DFT results

adsorbate-free Ta(110), surface Ta atom (bonded to 10 Ta, and to N and F of the adsorbate; 0.2 Å above the adsorbate-free surface's top heavy atom) beside reacted NF3 (split into N (on Ta) and 3 × F (on Ta)), coverage 0.81 per nm²
functional: RPBE ΔSCF on r²SCAN+rVV10 geometries
remark: its lab check passed, but had no case like this; other products may be lower
core-level Ta 4f7/2 binding energy (from the Fermi level, calibrated to one measured line): 22.39 eV
core-level Ta 4f7/2 binding-energy shift (relative to the substrate's own line): 0.83 eV